Calculations on Mg$_{5}$InGa [P4/mmm] with r2SCAN yield a field gradient Vzz (In) of 6.66 ×10²¹ V/m², a field gradient's asymmetry (In) of 0.00, a quadrupole coupling size (In) of 124 MHz, a highest NQR line (In) of 20.7 MHz, a field gradient Vzz (Ga) of 5.66 ×10²¹ V/m² and a field gradient's asymmetry (Ga) of 0.00.
Calculations on Fr$_{2}$TlInF$_{6}$ [Fm$\bar{3}$m] with r2SCAN yield a calculated band gap of 4.69 eV.
With r2SCAN, we obtain for CaFeAuP [P4/nmm] a states at the Fermi level of 0.38 per eV per atom.
With r2SCAN, we obtain for HfRhIr [P6$_{3}$/mmc] a mean interband ε2 from 800 to 2500 nm of 25.